Formula	System	Functional	Remark	Result
AlO/Mo(111) adsorption system	-	rev-vdW-DF2	this method missed its lab check	energy of formation from Al(s), H$_2$O(g) and H$_2$(g) -2.73 eV
fluorine substituting for oxygen in amorphous InGaZnO$_4$ generated with a cooling rate of 3 K/ps	at an O site originally bonded to Zn at 1.96 Å, Ga at 2.02 Å, In at 2.19 Å, In at 2.26 Å, Fermi level at the conduction band minimum, against ½F2 and ½O2	HISS	a learned potential made the glass; not checked against measurements; one site in one model	E^f (q = +1) -0.28 eV; E^f (q = -1) 0.44 eV
CCCH$_2$CHCHCCH$_2$CH ring adsorbed on Rh(211)	-	RPBE//rev-vdW-DF2	the same calculation in rev-vdW-DF2 missed its lab check	reaction energy of formation from gaseous CH$_4$ and gaseous H$_2$ 11.00 eV
SiH$_3$SiH$_2$* on Si-precovered Ir(111), 7.8 Si nm⁻²	1.03 nm² cell	rev-vdW-DF2	this method missed its lab check on clean surfaces	reaction energy of formation from gaseous SiH$_4$ and gaseous H$_2$ -0.86 eV
CHCHCHCHCCHC/Ru(10$\bar{1}$1) adsorption system	-	rev-vdW-DF2	this method missed its lab check	reaction energy of formation from gaseous CH$_4$ and gaseous H$_2$ 5.30 eV
CH adsorbed on Si-terminated NbSi2(10-12)	-	optB88-vdW//rev-vdW-DF2	the same calculation in rev-vdW-DF2 missed its lab check	reaction energy of formation from gaseous CH$_4$ and gaseous H$_2$ 0.71 eV
CHC adsorbate on (021)-oriented C49 TiSi$_2$ terminated by its Si plane (lattice constants a < c < b)	-	r2SCAN+rVV10//rev-vdW-DF2	the same calculation in rev-vdW-DF2 missed its lab check	reaction energy of formation from gaseous CH$_4$ and gaseous H$_2$ 2.95 eV
single N-for-O substitution in an amorphous oxide with cation composition In:Ga:Zn = 3:2:1	at an O site originally bonded to Ga at 1.98 Å, Ga at 2.11 Å, In at 2.12 Å, In at 2.19 Å, Fermi level at the conduction band minimum, against ½N2 and ½O2	r2SCAN	a learned potential made the glass; not checked against measurements, and a related check on crystals missed; one site in one model	E^f (q = +1) 5.82 eV; E^f (q = -1) 4.08 eV
interstitial C near the interface of SiO2 on the polar faces of 4H-SiC	6.8 Å into the 4H-SiC from interface 1, the Si face, (0001), of 4H-SiC against SiO2, bonded to 1 C + 2 Si at charge +2, bonded to 1 C + 3 Si at charge -2, Fermi level at the VBM of 4H-SiC, against graphite	HSE06	one site in one model; not checked against measurements	defect formation energy E$_f$ for q = +1 4.91 eV; defect formation energy E$_f$ for q = 0 6.60 eV; defect formation energy E$_f$ for q = -1 8.99 eV; defect formation energy E$_f$ for q = -2 11.75 eV
(CH$_3$)$_3$CN adsorbate on Al$_3$Ta(110), Al-terminated	-	rev-vdW-DF2	this method missed its lab check	formation energy relative to CH$_4$(g), NH$_3$(g) and H$_2$(g) 1.54 eV